Task: estimate the SevenNet-0+D3(BJ) (machine-learned potential) result for Ga8Te3Se3S2 (#8) (+4.5% uniaxial strain along [010], other dimensions held).
Answer: energy relative to the unstrained cell 9.828 meV/atom and uniaxial stress, positive in tension 2.558 GPa